bare TiN(100), trimethylindium adsorbed, 1.16 nm² cell / transition-state theory on rev-vdW-DF2//r2SCAN+rVV10 (remark: not checked against measurements) / Arrhenius E$_{des}$ for intact molecular desorption at 250 °C 1.04 eV / log10 of the first-order rate constant for molecular desorption in s⁻¹ at 150 °C 5.8 / log10 of the first-order rate constant for molecular desorption in s⁻¹ at 250 °C 8.2 / log10 of the first-order rate constant for molecular desorption in s⁻¹ at 350 °C 9.8 / log10 of the first-order rate constant for molecular desorption in s⁻¹ at 450 °C 10.9
isolated neutral Nb–Hf diatomic system, spin-polarized (unrestricted), lowest state found / scalar-relativistic r2SCAN / number of spin-up minus spin-down electrons with the atoms 1.4 Å apart 1 / number of spin-up minus spin-down electrons with the atoms 1.5 Å apart 1 / number of spin-up minus spin-down electrons with the atoms 1.6 Å apart 1 / number of spin-up minus spin-down electrons with the atoms 2 Å apart 3 / number of spin-up minus spin-down electrons with the atoms 2.2 Å apart 3
hole-induced peroxide defect (self-trapped holes, net charge +2) in amorphous In-Ga-Zn oxide of atomic ratio In:Ga:Zn = 1:1:4, Fermi level at the conduction band minimum, against the perfect film / HSE06 (remark: a learned potential made the glass; not checked against measurements, and a related check on crystals missed) / standard deviation over sites at the top of the valence band of the formation energy (charge +2) 0.49 eV
GeCl4 adsorbed on hydroxylated monoclinic HfO2(-111), with 2.3 terminal OH and 2.3 bridging OH per nm², coverage 0.76 per nm², intact / rev-vdW-DF2//r2SCAN+rVV10 (remark: not checked against measurements; at best metastable, as a reacted form is lower in r2SCAN+rVV10) / binding energy to the surface (negative if bound) -1.11 eV
bare α-Al$_{2}$O$_{3}$ (0001) substrate, C atom (bonded to 3 H and N; C-N 1.45 Å) of intact adsorbed ZrCp(NMe2)3, adsorbed at a surface density of 0.73 × 10¹⁴ per cm² / r2SCAN ΔSCF on r2SCAN+rVV10 geometries (remark: not checked against measurements; partly dissociated, with a bond stretched by over 18%; at best metastable, as a reacted form is lower) / C 1s BE shift vs. C bonded to 3 H and N in ZrCp(NMe2)3(g) 0.21 eV / initial-state part of the C 1s shift (relative to C bonded to 3 H and N in gaseous ZrCp(NMe2)3) 1.15 eV / final-state (screening) part of the C 1s shift (relative to C bonded to 3 H and N in gaseous ZrCp(NMe2)3) -0.94 eV
gas-phase dissociative ionization e⁻ + Ti(allyl)Cl3 → TiCl3⁺ + allyl + 2 e⁻ / B2GP-PLYP-D3(BJ)//ωB97X-D3(BJ) (remark: not checked against measurements) / thermochemical threshold at 0 K 10.79 eV
tetragonal GeSi$_{3}$ [P$\bar{4}$m2, No. 115], platinum substituting for germanium, ordered alloy, chemical potentials referenced to the elemental phases / r2SCAN with HSE06 band edges (remark: not checked against measurements) / formation energy with the Fermi level at midgap 0.17 eV / thermodynamically stable charge state at E$_{F}$ = E$_{VBM}$ + E$_{g}$/2 0.00 e
gas-phase ion-pair formation e⁻ + nacnac → CH3NC(CH3)CHC(CH3)NCH2⁺ + H⁻ + e⁻, parent molecule: the neutral radical of the N,N'-dimethyl-2,4-pentanediiminato ligand / ωB97M-V//ωB97X-D3(BJ) (remark: not checked against measurements) / thermochemical threshold at 0 K 8.73 eV
outward C diffusion at PtSi(011) (Si-terminated), axes b < a < c, 1.3 C atoms/nm², from its most stable site up to 2.37 Å deep to that on the surface / BEEF-vdW + harmonic transition-state theory on rescaled rev-vdW-DF2 geometries and vibrations (remark: not checked against measurements; a host atom moved far off its site; the saddle leads to a state with a displaced host atom) / log₁₀[k(200 °C)/s⁻¹] 7.3 / log₁₀[k(300 °C)/s⁻¹] 8.3 / log₁₀[k(400 °C)/s⁻¹] 9.0
loss of one H atom from adsorbed RuH$_{2}$(PF$_{3}$) to the Ru(0001) surface, leaving RuH(PF$_{3}$)* and H* / harmonic transition-state theory on r2SCAN+rVV10//rev-vdW-DF2 (remark: the same calculation in rev-vdW-DF2 missed its lab check on barriers; a bond is so stretched that an adsorbate may be little more than its pieces; a ligand is bound by another atom than usual; the barrier may be too low, as DFT didn't follow the whole path) / log10 of the reverse reaction rate per site in s⁻¹ at unit coverages and 300 °C 6.9
otherwise H-covered Si(001)-2×1 with rebonded SB steps, reaction SiHCl3(g) → SiHCl2* + Cl* (dissociative adsorption) at the two atoms of the upper terrace's last dimer (bare Si and bare Si), 4.73 nm² cell / r2SCAN+rVV10 (remark: this method missed its lab check on barriers; a bare dimer is flat rather than buckled in some state) / activation barrier from the adsorbed state 0.25 eV / ΔE$_{TS}$ with reactants at infinite separation as reference -0.08 eV / reverse reaction barrier 2.25 eV / overall barrier height, largest energy difference between any state and a later, higher one 0.25 eV
gaseous Sb(OEt)2, name: diethoxoantimony / ωB97X-D3(BJ) / zero point energy (ZPE) 3.835 eV
amorphous SiO2 with 4.1 OH per nm², etch step (*O)2SiF2 + H2O(g) → (*O)SiF2(OH) + *OH (H2O breaking the Si-O back bond), at a site where one Si atom starts bonded to F at 1.58, F at 1.58, O at 1.59, O at 1.61 Å, 1.45 nm² cell / RPBE//r2SCAN+rVV10 (remark: not checked against measurements; one patch of a glass that a learned potential made; one site of one small amorphous model; the reference surface relaxed to a lower form; the surface is metastable, as it has a lower form) / adsorption energy of the reactant in the initial state, negative when bound 0.11 eV / ΔE from the separated reactants to the product 0.12 eV / energy change of reaction from isolated reactants to product, best site found -0.35 eV
perovskite SrTiO3 with 1 Zr for Ti in 4 formula units, (001) film at 0% biaxial strain, space group P1, pseudocubic axes a ≤ b / PBEsol on r2SCAN+rVV10 geometries (remark: not checked against measurements; for one orientation of the dopants) / mean Born dynamical charge of strontium in the a direction 2.51 e / ⟨Z*$_{bb}$⟩ of Sr 2.51 e / ⟨Z*$_{cc}$⟩ of Sr 2.59 e / mean Born dynamical charge of zirconium in the a direction 6.46 e / ⟨Z*$_{bb}$⟩ of Zr 6.48 e / ⟨Z*$_{cc}$⟩ of Zr 6.54 e
wurtzite GaN with 33.3% Er on the cation sublattice, stress-free, Ga$_{32}$Er$_{16}$N$_{48}$ SQS supercell, one configuration / r2SCAN+rVV10 / average Born effective charge of Ga perpendicular to the c axis 2.72 e / mean Z*$_{zz}$ of Ga (z ∥ c) 2.79 e / average Born effective charge of Er perpendicular to the c axis 3.00 e / mean Z*$_{zz}$ of Er (z ∥ c) 3.32 e / average Born effective charge of N perpendicular to the c axis -2.81 e / mean Z*$_{zz}$ of N (z ∥ c) -2.97 e
polar orthorhombic (Pca21) Hf0.5Zr0.5O2 with Cr on 12.5% of the cation sites and compensating vacancies on 3.12% of the O sites, stress-free, one quasi-random Hf14Zr14Cr4O62 cell / r²SCAN (remark: not checked against measurements) / isotropic aggregate bulk modulus, (K$_{V}$ + K$_{R}$)/2 179 GPa / Hill average of the shear modulus, μ$_{H}$ 93 GPa
monoclinic Rh$_{2}$Ga$_{9}$ [P2$_{1}$/c, No. 14], at the r2SCAN equilibrium geometry, lattice constants ordered b < a < c / LAK + Boltzmann transport with a constant mean free path (remark: the same calculation in r2SCAN missed its lab check) / single-band carrier concentration at 295 K from the absolute value of the mean R$_{H}$ 3.18 ×10²² cm⁻³ / 295 K Hall mobility per nm of MFP 0.695 cm2/V·s
amorphous In-Ga-Zn oxide (In:Ga:Zn = 3:2:1), In atom (neighbours O at 2.16, 2.21, 2.23, 2.24 and 2.37 Å; H at 1.87 Å; nearest metal Ga at 3.12 Å; 1.87 Å from the defect) at interstitial H (charge -1; as H on metal; nearest metals In at 1.9 Å, In at 2.0 Å, Ga at 2.8 Å, Ga at 3.0 Å and In at 3.5 Å) / r2SCAN ΔSCF (remark: not checked against measurements; a learned potential made the glass; the structure isn't a minimum in HSE06; usually not the lowest form at this charge; without the cell's charged background, about 0.2 eV higher per unit of positive charge) / In 3d core-level shift (CLS) from the mean In binding energy in the pristine film 0.05 eV
HCO_ads on molybdenum (110) / r2SCAN+rVV10//rev-vdW-DF2 (remark: the same calculation in rev-vdW-DF2 missed its lab check) / formation energy referenced to gas-phase CH$_{4}$, H$_{2}$O and H$_{2}$ 0.25 eV
Si vacancy near the interface of SiO2 on 4H-SiC(11-20), 2.3 Å into the 4H-SiC from interface 1 / TASK (remark: one site in one model; the defect moves or rebonds away from this site; the same calculation in HSE06 missed its lab check) / (+2/+1) charge transition level above the VBM of 4H-SiC 0.84 eV / (-1/-2) charge transition level above the VBM of 4H-SiC 1.37 eV
a-InGaZnO$_{4}$ model prepared by cooling at 3 K/ps, In atom (bonded to 5 O; to 6 O without the defect; 2.48 Å from the defect) at an O vacancy (charge +2; the missing O was bonded to 2 In and 1 Ga; nearest metals In at 2.5 Å, In at 2.6 Å, Ga at 2.6 Å, Ga at 3.2 Å and Zn at 3.2 Å) / LAK on r2SCAN geometries (remark: such values missed their lab check, which had only other elements; a learned potential made the glass) / ¹¹⁵In quadrupolar coupling constant C_Q -252 MHz
AB-type thermal ALD cycle (A = RuCl₄, B = SiH₃Cl) for RuSi on the Ru/Si termination of CsCl-type RuSi(110), doses: 10 Pa for 2 s then 100 Pa for 10 s, with 5 s purges / a mean-field microkinetic model on rev-vdW-DF2 (worse than guessing on published processes) (remark: this model missed its lab check; growth from the precursor alone may be false; some by-products' volatility is assumed; unlimited, CVD-like growth from an endless supply of gas, off the film's composition; the amount may depend on the film's assumed reach; the outcome rests on a by-product's vapour pressure, which is very unsure) / net number of Ru atoms deposited per unit area per cycle at 400 °C 44 atoms/nm² / net number of Si atoms deposited per unit area per cycle at 400 °C 66 atoms/nm²
hexagonal zirconium [P6$_{3}$/mmc, No. 194], one hydrogen atom captured by a single vacancy, H at a site neighboring 3 Zr / PBEsol on rescaled r2SCAN geometries / binding energy E$_{b}$ between the vacancy and the H interstitial (zero-point vibrations omitted, positive if binding is favourable) 0.21 eV / vacancy trap binding energy for the hydrogen interstitial (attraction positive, r2SCAN ZPVE included) 0.18 eV
cubic magnesium monoxide [Fm$\bar{3}$m, No. 225], platinum substituting for magnesium, q = +2, defect density 1×10²⁰ cm⁻³, without phonon-carrier scattering / HSE06 (partly with r2SCAN force constants) + T-matrix and Boltzmann transport (remark: the same calculation in r2SCAN missed its lab check on dopants that give free carriers; the defect's scattering is probably a little low) / k$_{L}$ (T = 300 K, boundary scattering length 20 nm) 15.9 W/m·K / k$_{L}$ (T = 300 K, boundary scattering length 100 nm) 23.3 W/m·K / k$_{L}$ (T = 300 K, boundary scattering length 1000 nm) 29.5 W/m·K
amorphous oxide with a metal composition of In:Ga:Zn = 5:1:3, O atom (bonded to 3 In and 1 Zn; 3.28 Å from the defect) at an O vacancy (charge 0; the missing O was bonded to 1 Ga and 2 Zn; nearest metals Ga at 1.6 Å, Zn at 1.7 Å, Zn at 1.8 Å, In at 3.0 Å and Ga at 3.4 Å) / LAK on r2SCAN geometries (remark: such values missed their lab check; a learned potential made the glass) / ¹⁷O quadrupole coupling constant (C_Q) 2.48 MHz
amorphous Ga$_{2}$O$_{3}$, O atom (bonded to 3 Ga; 3.02 Å from the defect) at an O vacancy holding two H (charge +2; as one H on metal and a hydroxyl; the missing O was bonded to 3 Ga; nearest metals Ga at 1.8 Å, Ga at 1.8 Å, Ga at 2.6 Å, Ga at 3.1 Å and Ga at 3.5 Å) / LAK on r2SCAN geometries (remark: such values missed their lab check; a learned potential made the glass) / ¹⁷O quadrupole coupling constant (C_Q) 5.50 MHz
[RuF(OH)(H$_{2}$O)$_{4}$]2+ in water, octahedral, S = 1 / B3LYP-D4/C-PCM with no outer waters / length of the O–H bond to the most positive H atom 0.976 Å / zero-point energy 319.7 kJ mol⁻¹ / co-ordination number of the ruthenium centre 6
near-interface H_i at the GaN(0001)/Al$_{2}$O$_{3}$ interface, Ga-face (0001) GaN/amorphous Al$_{2}$O$_{3}$ interface 1, 3.7 Å on the a-Al$_{2}$O$_{3}$ side, bonded to 1 O in charge state +1, to 2 Al in charge state -1 / HSE06 (remark: one site in one model) / total spin magnetization in charge state 0 1 Bohr magnetons / distance from the H atom to its nearest bonded neighbor, Al, in the 0 charge state 1.934 Å / IAO atomic charge of H for the defect in charge state 0 0.01 e / maximum on-site spin moment from Hirshfeld partitioning, on H, charge state 0 0.30 Bohr magnetons
gaseous Si(SiH3)Cl, name: chloro(silyl)silicon / CCSD(T)//ωB97X-D3(BJ) / VIE 8.64 eV / adiabatic ionisation potential (AIP) 8.20 eV
shorted FeCAP made of (001)-oriented Pca21 Hf$_{0.5}$Zr$_{0.5}$O$_{2}$ and Mo(110) electrodes, 8 cation planes thick, ordered alloy, bcc Mo strained to fit the film, abrupt single-domain model, polarization counted from cubic fluorite, with 1/2 O removed and 1/2 F added for each outermost cation at its top interface / LDA on r2SCAN+rVV10 geometries (remark: not checked against measurements; such voltages were far off in lab checks, mostly with the wrong sign) / built-in potential difference at zero D field (electron SBH, top minus bottom) -0.02 V
short-circuited thin-film capacitor of (001)-oriented P4mm BaTiO$_{3}$ contacted by the RuO$_{2}$ planes of two SrRuO$_{3}$(001) electrodes, BaO-terminated film of 17 cation planes, cubic perovskite SrRuO$_{3}$ electrodes coherently strained to the film, sharp interfaces, monodomain / LDA on r2SCAN+rVV10 geometries (remark: the same calculation in r2SCAN+rVV10 missed its lab check; sensitive to spin; a band edge may be pinned at the Fermi level; includes any change in the interface's bonding) / change in electron barrier height on polarisation reversal (pointing away from the electrode minus towards it) 0.68 eV
amorphous In-Ga-Zn oxide (In:Ga:Zn = 4:2:3), O atom (bonded to 1 Ga and 3 Zn at 1.89 to 2.03 Å), defect-free, quenched sample 2 / r2SCAN with semicore states (remark: such values missed their lab check; a learned potential made the glass) / ¹⁷O quadrupole coupling constant (C_Q) -1.81 MHz